Simulation summary

The bound B–vacancy pair, with the vacancy on the Al site, in Al2Au [Fm-3m] was studied in r²SCAN (remark: not checked against measurements; the lowest interstitial has a host atom off its site, which may take a high barrier to reach), where its log10 of the vacancy concentration per host atom required to trap 50% of the B at 100 °C equals -30.4, its log10 of the vacancy concentration per host atom required to trap 50% of the B at 400 °C equals -17.0 and its log10 of the vacancy concentration per host atom required to trap 50% of the B at 800 °C equals -10.7.
Within optB88-vdW//rev-vdW-DF2, adsorbed SiH3SiH2 on the Si-terminated tetragonal-phase WSi2(112) slab with a preadsorbed N(CH3)2 coverage of 4.0 nm⁻² (slab area 1.24 × 10⁻¹⁴ cm² per cell) (remark: the same calculation in rev-vdW-DF2 missed its lab check on clean surfaces) is found to have a formation energy relative to SiH4(g) and H2(g) of -0.52 eV and a ΔE_ads relative to the clean surface (positive = weaker adsorption) of 0.45 eV.
an additional Cl atom in a-Al60Ti40 (in one cell, at the highest saddle of the easiest endless path, with nearby atoms Ti 2.29, Ti 2.30, Ti 2.32, Al 2.39, Al 2.40 Å away) was studied in r²SCAN (remark: a learned potential made the glass; no mode is imaginary here, as the unstable one also moves the host), where its chlorine vibrational wavenumber in the fixed host (lowest of three modes) equals 208 1/cm, its rigid-host ν_vib(Cl) for the middle of the three modes equals 289 1/cm and its vibrational frequency ν_max of Cl (highest of 3 modes, fixed host) equals 386 1/cm.
Ca incorporated on the Ni sublattice in Al3Ni2 [P-3m1] (Δμi ≤ 0 and vacancy E_f ≥ 0 as the only bounds on the rich limits, no limits from other compounds) was studied in PBEsol on r²SCAN geometries (remark: not checked against measurements), where its defect formation energy of dissolved Ca, Ni-rich chemical potentials, bulk Ca reference equals 4.57 eV and its defect formation energy of dissolved Ca, Al-rich chemical potentials, bulk Ca reference equals 3.02 eV.
the HOCl + SiH4 reaction yielding HCl + SiH3(OH) in water (in pure water, 1 M undissociated molecules, continuum solvation only) was studied in PBE0-D3(BJ)/SMD//B3LYP-D4 (remark: checked against only a few measurements), where its ΔG of reaction (25 °C) equals -322.7 kJ/mol.
antipolar orthorhombic Pbca ZrO2 with a magnesium cation fraction of 6.25% and a compensating oxygen-vacancy concentration of 3.12% of O sites (lattice-matched to the polar phase's (111) plane under 0% biaxial strain, own minimum-energy orientation, cation disorder from a single Zr30Mg2O62 SQS) was studied in r²SCAN+rVV10, where its effective coordination number of magnesium equals 5.6, its average length of bonds to Mg equals 2.127 Å, its effective coordination number of zirconium equals 6.7, its average length of bonds to Zr equals 2.147 Å, its effective coordination number of oxygen equals 3.4 and its average length of bonds to O equals 2.146 Å.
Ru interstitial in a-ZnSnO3 (Fermi level in the centre of the gap) was studied in HSE06 on r²SCAN geometries (remark: not checked against measurements; a learned potential made the glass; the cell was lower at charge +3, which isn't counted; charge or spin leaves the guest in some cells; an electronic state is unsure; this method may prefer other sites), where its thermodynamically stable charge state equals 4 e.
C incorporated on the O sublattice in A-La2O3 (charge 0, spin 1, on the O site with 6 La at a mean 2.73 Å, about C2h symmetry, nucleus: O with 4 La at 2.36 to 2.43 Å, 4.6 Å from the atom with the most spin, mean of 4 alike) was studied in PBEsol on HSE06 geometries, where its isotropic ¹⁷O hyperfine constant A_iso equals -0.43 MHz, its anisotropic part b of the ¹⁷O hyperfine interaction (A∥ = a_iso + 2b) equals -0.34 MHz, its ¹⁷O nuclear quadrupole coupling e²Qq/h equals -0.52 MHz and its net spin within the atom's Voronoi cell equals 0.004 electrons.